formula & system & method & remark & nuclear quadrupole coupling constant C_Q of ¹⁷O [MHz] \\
\hline
melt-quenched amorphous InGaZnO4 (quench rate 270 K/ps) & O atom (bonded to 1 In, 2 Ga and 1 Zn; 2.77 Å from the defect) at an O vacancy holding one H (charge -1; as H on metal; the missing O was bonded to 1 In, 1 Ga and 2 Zn; nearest metals Zn at 1.7 Å, Zn at 1.8 Å, Ga at 1.8 Å, In at 2.6 Å and Zn at 3.3 Å) & LAK on r²SCAN geometries & such values missed their lab check; a learned potential made the glass; it may ionize in a larger cell; metals trap two of the electrons, and in HSE06 such forms are almost never as stable as charge +1 & -3.04 \\